Simulation summary

- vitreous Hf₂Si₂O₅N₂, one Ar atom, at one cell's bottleneck, in a ring of 1 Hf, 5 Si, 4 N and 2 O atoms, centred 2.06 Å from the nearest atom of the undisturbed glass, closest contact Ar to O 2.43 Å: r2SCAN+rVV10 (remark: a learned potential made the glass) length of the jump through the saddle point 4.1 Å, max. net displacement of a matrix atom in the diffusion jump 0.7 Å, E_TS − E(shallower site) for that single hop at coarser settings 1.19 eV, single-hop migration barrier from the deeper site (coarser settings) 2.01 eV